Simulation summary

Calculations on an O atom (bonded to 1 Ga and 2 Zn; to 2 Ga and 1 Zn without the defect; 3.73 Å from the defect) at an O vacancy (charge +2; the missing O was bonded to 2 In, 1 Ga and 1 Zn; nearest metals Ga at 2.2 Å, In at 2.3 Å, In at 2.6 Å, Zn at 3.7 Å and Zn at 3.7 Å) in InGaZnO4 (amorphous, low density, 5.53 g/cm³) with r2SCAN meta-GGA (remark: not checked against measurements; a learned potential made the glass; includes a lasting rearrangement of the glass; without the cell's charged background, about 0.2 eV higher per unit of positive charge; with the core hole its sign may differ) yield an initial-state O 1s binding-energy shift (relative to its element's mean in the defect-free film) of -0.38 eV and an initial-state O 1s binding-energy shift (relative to the same atom without the defect) of 0.40 eV.
Calculations on the reaction O-GaEt2* + H2O + H2O → O-GaEt(OH)* + C2H6 + H2O (co-reactant's ligand exchange; following O-H* + GaEt3 → O-GaEt2* + C2H6; the grafted Ga is bonded to one O and one OH of the surface) on low-cristobalite SiO2(101) with 4.9 single silanol groups per square nanometre (1.63 nm² surface cell) with RPBE//r2SCAN+rVV10 (remark: not checked against measurements) yield a co-adsorption energy of both molecules before reaction (negative if bound) of -0.87 eV, a reaction energy (from the separated reactants to the separated products) of -0.86 eV, a reaction energy (from the separated reactants to the separated products, at the best site found) of -1.32 eV, a reaction energy (from the separated reactants to the adsorbed products, before desorption) of -0.72 eV and a desorption energy of both gaseous products of -0.13 eV.
With GGA-PBEsol, we obtain for a cluster of 6 Rh atoms on the bare monoclinic HfO2(-111) surface (best structure from the search, no reaction with the substrate) (remark: the same calculation in r2SCAN+rVV10 missed its lab check; rests on an intact structure that is metastable against reacting with the surface) a binding energy per atom against isolated adatoms (positive if bound) of 1.45 eV and an energy to detach one atom as an isolated adatom of 1.70 eV.